Simulation summary

Formula  Symmetry  Case  Functional  Remark  Result
ScPt2In  P4/mmm  (110) surface, 21.9 Å film  r2SCAN+SOC  -  density of states within about 0.2 eV of the Fermi level 0.377 states/eV per atom
tetragonal Sr2OPo  P4/nmm, No. 129  (100) facet, t_film = 9.6 Å  PBEsol  -  electron affinity 2.29 eV
cubic Ti3HfCN3  Pm-3m, No. 221  Zr on the Hf site, on 1 of 4 sublattice sites  mBEEF  doubtful: it includes the strain energy of another functional's geometry  substitution energy 0.24 eV
orthorhombic Cd3ZnSe2Te2  Pmm2, No. 25  In on the Cd site (site 1 of 3), on 1 of 12 sublattice sites  PET-OMat-S (machine-learned potential)  -  substitution energy 0.47 eV
orthorhombic Fe5Ag2Pt2Ni  Pmm2, No. 25  -  PET-OMat-S (machine-learned potential)  -  volume 13.3 Å³ per atom
hexagonal BaZnPb  P63/mmc, No. 194  Cu on the Zn site, on 1 of 8 sublattice sites  PET-OMat-S (machine-learned potential)  -  substitution energy 0.46 eV
monoclinic SnSiGe2  Cm, No. 8  neutral Ge on the Si site (site 2 of 4), 32-atom host supercell  r2SCAN  -  computed widest gap near the Fermi level 0.297 eV; computed gap between filled and empty levels 0.297 eV
rhombohedral Zr2Al2Si2C5  R-3m, No. 166  Ga on the Al site, 12.5% Ga doping  LDA  doubtful: differences from other cells or methods may come from unequal k-meshes, smearings or other settings  density of states within about 0.4 eV of the Fermi level 0.133 states/eV per atom
trigonal Y2Cu2GeSn  P3m1, No. 156  neutral Y vacancy (site 1 of 2), relative to the pure elements, supercell of 24 atoms  PBEsol  -  defect formation energy 3.48 eV
tetragonal YRh2GaSi  P4/nmm, No. 129  Zr on the Y site, on 1 of 8 sublattice sites  rev-vdW-DF2  doubtful: it includes the strain energy of another functional's geometry  substitution energy 0.76 eV
cubic Ti3Al (trititanium aluminide)  Pm-3n, No. 223  Cd on the Al site, on 1 of 8 sublattice sites  OFR2  doubtful: it includes the strain energy of another functional's geometry  substitution energy 0.82 eV
cubic Cs2PoBr6  Fm-3m, No. 225  neutral Po vacancy, 36-atom host supercell  r2SCAN  -  net spin moment of the cell 4 μB; largest spin moment on one atom 0.604 μB
TiNb2Ga2  -  film with its surfaces parallel to the (100) planes, around 14 Å in thickness, indices relative to the ordered structure's axes, outermost Ga exchanged for Al  r2SCAN  -  net moment 0.19 μB per atom
monoclinic Ca2HfPbO6  P21/c, No. 14  -  HSE06  -  energy of formation -2.59 eV per atom
rhombohedral OsRu8As6  R-3, No. 148  -  PBEsol  -  volume 15.0 Å³ per atom
rhombohedral Sc4Au3In  R-3m, No. 166  (11-20) facet, t_film = 7.2 Å  r2SCAN+SOC  doubtful: it includes the strain energy of another functional's geometry  surface energy 1.15 J/m²
tetragonal VGa3  I4/mmm, No. 139  -  AM05  -  density of states within about 0.4 eV of the Fermi level 0.356 states/eV per atom
rhombohedral MnFeBr4  R-3m, No. 166  S on the Br site (next to 3 Mn), on 1 of 16 sublattice sites  r2SCAN+rVV10  -  net spin moment of the cell 35.39 μB; largest spin moment on one atom 4.580 μB
Cd2Zn3STe4  R3m  (11-20) surface, 8.6 Å film  LDA  -  computed smallest direct gap 1.532 eV
monoclinic MgPt7Sb2P2  C2/m, No. 12  Sn on the Sb site, on 1 of 8 sublattice sites  r2SCAN  -  density of states within about 0.4 eV of the Fermi level 0.375 states/eV per atom
Ni5Al  -  (010) film, about 11 Å thick ({110} on the underlying cubic axes), with Cu for the outermost Ni  r2SCAN  doubtful  work function 4.46 eV
A7 elemental antimony  -  substitutional Au atom, on 1 of 32 sublattice sites  r2SCAN+rVV10  -  density of states within about 0.4 eV of the Fermi level 0.285 states/eV per atom
Hf8CN7  P2/m  neutral N vacancy (site 3 of 5), 32-atom cell, from the pure elements  r2SCAN  doubtful  defect formation energy 3.78 eV
orthorhombic KSnBr3 (potassium tin tribromide)  Cmcm, No. 63  -  HSE06  -  mean electron mass 0.48 electron masses
trigonal Hg2Zn2S3Te  P3m1, No. 156  (11-20) facet, t_film = 6.1 Å  HISS  -  computed band gap 2.52 eV
LaY3HfZr3O14  R-3m  -  SevenNet-0 (machine-learned potential)  -  volume 13.8 Å³ per atom
orthorhombic TaNb5Mo6  Immm, No. 71  -  HSE06  -  density of states within about 0.4 eV of the Fermi level 0.597 states/eV per atom
tetragonal Fr2LiYAt6  I4/mmm, No. 139  Te on the At site, on 1 of 18 sublattice sites  CAM-B3LYP  -  computed gap between filled and empty levels 3.337 eV; net spin moment of the cell 1 μB; largest spin moment on one atom 0.541 μB
tetragonal MgAg2GeS4  I-4, No. 82  (100) facet, t_film = 11.3 Å  HSE06  -  computed smallest direct gap 2.525 eV
monoclinic Y3Pt2Zn9  C2/m, No. 12  neutral Zn vacancy (8-fold site), relative to the pure elements, supercell of 28 atoms  r2SCAN  -  defect formation energy 1.37 eV
tetragonal BeCd3Te4  I-42m, No. 121  Au on the Cd site (site 1 of 2), on 1 of 15 sublattice sites  TASK  doubtful: the moment doesn't fit the electron count, so bands are partly filled on this k-mesh  net spin moment of the cell 0.743 μB; largest spin moment on one atom 0.146 μB
monoclinic Ta6Nb5  C2/m, No. 12  neutral Ta vacancy (site 3 of 3), 33-atom host supercell  PBEsol  -  density of states within about 0.4 eV of the Fermi level 1.300 states/eV per atom